compound	symmetry	case	functional	result	experimental value
aluminium nitride	-	+2.4% axial strain in the [11-20] direction	GGA-PBEsol	static dielectric constant κ 8.8	unstrained AlN (wurtzite, P63mc): static permittivity = 8.5 (approximate)
Ga2Al3Sb5	Cm	-	GGA-PBE	a-axis lattice constant 14.60 angstrom; cell parameter along the b axis 4.408 angstrom; c 10.78 angstrom; density 4.565 g/cm³; ⟨d_NN⟩ 2.694 angstrom; β (conventional cell) 119.6 degrees	-